[r2SCAN-D4//ωB97X-D3(BJ)] dissociative electron attachment to gas-phase WI producing W⁻ and I (remark: not checked against measurements; includes a large, rough spin-orbit shift): thermochemical reaction threshold ΔE(0 K) = 2.21 eV
[GGA-PBEsol] W5Si3 in No. 140, substitutional N (N_Si) in the off-centre configuration, the 8h Si site (remark: not checked against measurements): relative formation energy of N (most stable site = 0) under extreme W-rich conditions, at which a native defect forms at no energy cost = 0.30 eV, relative formation energy of N (most stable site = 0) under extreme Si-rich conditions, at which a native defect forms at no energy cost = 1.73 eV, formation energy above that of the most favorable N site, for chemical potentials at the middle of their allowed range = 0.69 eV
[RPBE//rev-vdW-DF2] surface reaction Me-amd(ads) + CH3OH(ads) → HMe-amd(ads) + CH3O(ads) on Ru(0001), HMe-amd: N,N'-dimethylacetamidine, Me-amd: N,N'-dimethylacetamidinate: activation energy relative to the separately adsorbed reactants = 0.43 eV
[HSE06 hybrid DFT] ZnGaInO4 in No. 10, complex of a Zn-on-Ga antisite defect and a W substitutional on In, with its cations ordered, in its lowest form at each charge (remark: the supercell may bias an open shell's anisotropy; not checked against measurements): ∂E^f/∂ε_biax, (001) plane, tensile ε > 0, q = +1, E_F = VBM = 87 meV/%, dE_f/dε (uniaxial stress ∥ [100], tensile ε > 0, q = +1, E_F = E_VBM) = 7 meV/%
[r2SCAN+rVV10] polar Pca2₁ phase of ZrO2 with 25 cat.% Ti, stress-free, one quasi-random Zr24Ti8O64 cell, single domain, axis 1 the long one and 3 along the polarization as counted from fluorite (remark: not checked against measurements): piezoelectric constant e31 = -5.96 C/m2, piezoelectric constant e32 = -4.19 C/m2, piezoelectric constant e15 = -0.92 C/m2, piezoelectric constant e24 = 0.38 C/m2
[ωB97X-D3(BJ)] gaseous Si(NMe2)3(NEtMe)⁺, doublet, cation of: tris(dimethylamino)(ethylmethylamino)silane: center-to-ligand d_min(Si–N) = 1.686 Å, longest centre–ligand distance r_max(Si–N) = 1.877 Å, θ_min(N–Si–N) = 101 °, maximum N–Si–N valence angle = 116 °
[ωB97M(2)//PBE0-D3(BJ)] gas-phase reaction TiBr3 → TiBr2 + Br (remark: not checked against measurements): ΔH_r(T = 298 K) = 366.2 kJ/mol
[PBEsol on HSE06 geometries] monoclinic ZrO2, N interstitial, charge 0, spin 1/2, about C1 symmetry, nucleus: Zr with 7 O at 2.08 to 2.32 Å and 1 N at 2.22 Å, 2.22 Å from the atom with the most spin (remark: this charge is never the stable one; the isotropic part is numerically unsure by about 3 MHz; the isotropic part lacks core polarization): ⁹¹Zr Fermi contact term A_iso = 5.82 MHz
[PW6B95-D3(BJ)//ωB97X-D3(BJ)] gas-phase ligand-exchange reaction AlF3 + Al(C2H5)3 → Al(C2H5)F2 + Al(C2H5)2F (remark: not checked against measurements): ΔH_r(T = 298 K) = -39.2 kJ/mol
[GGA-PBEsol] amorphous SiO2 with 4.1 Si-CH3 per nm², band of the Si-C stretch of CH3 bonded to Si (mixed with the motion of the slab's own bonds; 4 modes per cell), 1.5 nm² cell (remark: not checked against measurements; one small patch, and a learned potential made the glass; less sure, as it couples to atoms that were held): integrated IR absorption intensity per cell, polarised along the surface normal = 62 km/mol
[r2SCAN meta-GGA] non-crystalline In-Zn oxide of metal composition In:Zn = 1:1, Zn atom (bonded to 4 O; to 5 O without the defect; 2.93 Å from the defect) at interstitial H (charge -1; as H on metal; nearest metals In at 1.8 Å, Zn at 1.9 Å, In at 2.5 Å, In at 2.8 Å and Zn at 2.8 Å) (remark: such values missed their lab check; a learned potential made the glass; usually not the lowest form at this charge): C_Q(⁶⁷Zn) = 18.4 MHz, electric field gradient asymmetry parameter = 0.63
[rev-vdW-DF2] substitutional Sb at the Al site 2.2 Å below the Al/Rh-terminated RhAl(110) surface: Sb z-coordinate relative to the top atoms of the clean slab (positive towards vacuum) = -2.11 Å, deviation of the antimony atom from the regular lattice position = 0.08 Å, shortest Sb–Rh distance = 2.54 Å, shortest Sb–Al distance = 3.04 Å, Bader net atomic charge Q(Sb) = 0.65 e, largest atomic displacement in the host lattice = 0.21 Å
[PBE0-D3(BJ)/SMD//B3LYP-D4] Si-Si scission by HF2⁻(aq) (Si model cluster: SiH(SiH3)2-SiH3), 3 further explicit waters, etchant at 1 mol/L, associative path (remark: this method missed its lab check): overall free-energy barrier ΔG‡ (25 °C, largest climb from the reactants or any earlier minimum) = 121.4 kJ/mol, log10 of the Eyring rate constant per bond (s⁻¹) at 25 °C and 1 M etchant = -8.5
[r2SCAN+rVV10] pristine Cu(111), inhibitor layer of benzoic acid (bound by PhCOOH → C7H5O2* + ½ H2), 1.48 nm² cell (remark: this method missed its lab check on layers' densities and losses): differential adsorption reaction energy per molecule, 4 → 4.7 molecules/nm² (negative = exothermic) = -1.40 eV, differential adsorption reaction energy per molecule, 4.7 → 5.4 molecules/nm² (negative = exothermic) = -0.59 eV, differential adsorption reaction energy per molecule, 5.4 → 6.1 molecules/nm² (negative = exothermic) = 1.99 eV
[r2SCAN meta-GGA] O interstitial in amorphous In2O3, charge -1, with O bonded to In at 2.14 Å, In at 2.15 Å, In at 2.25 Å (remark: a learned potential made the glass): Bader charge on that O atom = -0.99 e
[PBEsol + Boltzmann transport] I4/mmm Pt2Si(112) with 8.1 O atoms per nm², deposited at random and annealed, mean of 2 samples, 137 Å² surface cell (remark: the same calculation in r2SCAN missed its lab check on pure metals): 1 - p (0 for a specular surface) = 0.932, current-direction-averaged slope of film resistivity versus inverse thickness per surface, thick-film limit = 28.13 μΩ cm nm, (ρ − ρ_bulk)·d per surface of a thick film, current parallel to [11-1] = 24.24 μΩ cm nm, (ρ − ρ_bulk)·d per surface of a thick film, current parallel to [1-10] = 31.99 μΩ cm nm
[transition-state theory on HSE06-D3(BJ)//r2SCAN+rVV10] Si(100)-(2×1):Cl with one Cl per dimer atom, reaction AsH3 → AsH2* + H* (opening one of the surface's Si-Si bonds), 1.18 nm² cell, gas at 10 Pa (remark: r2SCAN+rVV10 missed its lab check on sticking probabilities; the product can fall back, so it assumes a further step that takes 1 s; with estimated vibrations): log10(r_net / s⁻¹) per site at 150 °C, competing reactions neglected = -20.1, log10(r_net / s⁻¹) per site at 250 °C, competing reactions neglected = -16.1, log10(r_net / s⁻¹) per site at 350 °C, competing reactions neglected = -14.4, log10(r_net / s⁻¹) per site at 450 °C, competing reactions neglected = -14.2
[CCSD(T)//ωB97X-D3(BJ)] gas-phase electron-impact dissociative ionization MoHF2 + e⁻ → H⁺ + MoF2 + 2e⁻ (remark: not checked against measurements): thermochemical reaction threshold ΔE(0 K) = 16.28 eV
[rev-vdW-DF2] single Co adatom on Si0.5Ge0.5(100)-(2×1), with one H on each dimer atom, including any reaction with the surface (remark: the same calculation in r2SCAN+rVV10 missed its lab check; an atom lies within the surface; it reacts with the surface, and a lower structure may well be missing): binding energy relative to the free atom (positive = bound) = 3.52 eV
[LAK on r2SCAN geometries] amorphous phase of In-Ga-Zn-O with 5:1:6 cation stoichiometry, Zn atom (neighbours O at 1.96, 1.97, 1.97 and 2.14 Å; H at 1.73 Å; nearest metal Zn at 2.65 Å; 1.73 Å from the defect) at interstitial H (charge 0; as H on metal; nearest metals Zn at 1.7 Å, Zn at 1.7 Å, In at 3.0 Å, Ga at 3.3 Å and Zn at 3.7 Å) (remark: a learned potential made the glass; the structure isn't a minimum in HSE06; the isotropic part lacks core polarization; this form is never the stable one in HSE06): ⁶⁷Zn isotropic hyperfine parameter A_iso = -42.9 MHz, ⁶⁷Zn hyperfine tensor eigenvalue closest to zero = -24.0 MHz, principal value of A(⁶⁷Zn) with the second-largest magnitude = -43.4 MHz, largest-magnitude ⁶⁷Zn A-tensor principal component = -61.4 MHz
[TASK on r2SCAN geometries] InGaZnO4 (R3m) with Se on 6.25% of the O sites (3.1×10²¹ cm⁻³), crystal with Ga and Zn in separate layers, periodic array of neutral dopants, site beside 1 Ga and 3 Zn, at the undoped r2SCAN lattice, site symmetry 3m, no spin-orbit coupling (remark: not checked against measurements; another form is close in energy, and other methods may prefer it): CBM energy of the doped crystal relative to the pristine CBM, after alignment at the host cores = 0.091 eV, conduction-band-edge spectral weight after doping = 91 %, CBM weight on Se = 2.4 %
[r2SCAN-D4//ωB97X-D3(BJ)] gas-phase electron-impact dissociative ionization e + AlH2Cl → AlHCl⁺ + H + 2e (remark: not checked against measurements): thermochemical reaction threshold ΔE(0 K) = 10.96 eV
[CCSD(T)//ωB97X-D3(BJ)] reaction CF2BrI(g) + e⁻ → CF2I⁻(g) + Br(g) (remark: not checked against measurements): thermochemical reaction threshold ΔE(0 K) = 0.17 eV
[r2SCAN+rVV10//rev-vdW-DF2] reaction Mo(N(CH3)2)3(NH2)* → Mo(N(CH3)2)3(NH)* + H* on Mo/N-terminated β-Mo2N(001) (remark: the same calculation in rev-vdW-DF2 missed its lab check): activation barrier relative to the adsorbed reactant = 0.93 eV
[r2SCAN meta-GGA] amorphous phase of In-Ga-Zn-O with 3:1:2 cation stoichiometry, O atom (bonded to 3 In and 1 Zn; 2.55 Å from the defect) at interstitial H (charge -1; as H on metal; nearest metals Zn at 1.7 Å, In at 1.9 Å, In at 2.8 Å, Zn at 3.0 Å and Zn at 3.2 Å) (remark: such values missed their lab check; a learned potential made the glass; usually not the lowest form at this charge; includes a lasting rearrangement of the glass): ¹⁷O C_Q = 1.56 MHz, electric field gradient asymmetry parameter = 0.68
[r2SCAN+rVV10//rev-vdW-DF2] the reaction C2H2* → CHC* + H* on Al-terminated θ-CuAl2(001) precovered with 13.7 O per nm², 1.46 nm² cell (remark: the same calculation in rev-vdW-DF2 missed its lab check on clean surfaces' barriers; the surface itself rearranges; the layer rearranges into a lower form than its reference; the layer has a lower arrangement that the search missed; counts from the reactant's rearranged layer; may include a further rebuilding of the surface): reverse barrier height, E_b,rev, from products at infinite separation on the surface = 1.93 eV
[PBE0-D3(BJ)//ωB97X-D3(BJ)] gaseous RuFCl3, name: trichlorofluororuthenium (remark: not checked against measurements; a ground state's spin is unsure): ionisation energy (vertical) = 9.85 eV, ionization energy (adiabatic) = 9.76 eV, VEA = 2.85 eV, adiabatic electron affinity EA_ad = 4.31 eV
[rev-vdW-DF2] the reaction Zn(C2H5)* + IrCl3* → Zn(C2H5)Cl* + IrCl2* on Ir(111) (remark: this method puts whole depositions too far uphill; a bond is so stretched that an adsorbate may be little more than its pieces): energy change of the surface reaction, each species adsorbed on its own = -0.07 eV
[r2SCAN+rVV10//PBE0-D3(BJ)] gas-phase reaction Si(CH3)3(N(C(CH3)(NCH(CH3)2))(CH(CH3)2)) → Si(CH3)3(NHCH(CH3)2) + CH3CH(CH3)NCCH2 (remark: not checked against measurements): ΔH_r(T = 298 K) = 117.2 kJ/mol
[r2SCAN+rVV10//rev-vdW-DF2] reaction Ni(EtCp)2* + H* → Ni(EtCp)* + EtCpH* on Al/Ni-terminated NiAl(110), EtCpH: 1-ethylcyclopentadiene (remark: this method puts whole depositions too far uphill): energy change of the surface reaction, each species adsorbed on its own = -1.28 eV
[HISS] N_O defect in a-In-Ga-Zn-O with a cation ratio of In:Ga:Zn = 1:4:1, at an O site originally bonded to Ga at 1.91 Å, Zn at 1.92 Å, In at 2.44 Å (remark: a learned potential made the glass; not checked against measurements, and a related check on crystals missed; one site in one model): trap depth E_c − E_t (−/+) = 1.44 eV, trap level E_t − E_v (−/+) = 2.63 eV
[scalar-relativistic LDA] isolated neutral B–Ag diatomic system, lowest electronic state found, classical scattering by the repulsive part of the potential, by centre-of-mass energy (remark: not checked against measurements): momentum transfer cross-section σ_mt at a collision energy of 100 eV = 2.33 Å², momentum transfer cross-section σ_mt at a collision energy of 300 eV = 1.38 Å², momentum transfer cross-section σ_mt at a collision energy of 1000 eV = 0.641 Å², momentum transfer cross-section σ_mt at a collision energy of 3000 eV = 0.276 Å²